## Ge8Te7Se in R3m
r²SCAN+D4 results
mean atomic volume: 27.5 A^3/atom

## ThAg8Al4 in I4/mmm
r²SCAN results
mean atomic volume: 17.9 A^3/atom